Computed values

compound	symmetry	method	bulk modulus [GPa]
pyrochlore Sm2Ge2O7	-	DFT-r2SCAN	209
Na2Sn(OH)6	No. 148	DFT-r2SCAN	32
Ca4HfN4	No. 2	DFT-r2SCAN	95
MnSiN2	No. 33	DFT-r2SCAN	193
ThNi	No. 63	DFT-r2SCAN	83
TaW2Co2NiB3	No. 14	DFT-r2SCAN	334
LiBaAlTe3	Cmcm	DFT-r2SCAN	26
NiZn10Si9P20	I-4	DFT-r2SCAN	92
ordered Ba0.625Sr0.375CaSi	No. 99	r²SCAN+rVV10	34
ordered Mg0.5Zn0.5As	No. 12	r²SCAN+rVV10	65
AgZn2ScO4	No. 164	DFT-r2SCAN	143
Ag8Al6RhHfF32	No. 2	DFT-r2SCAN	52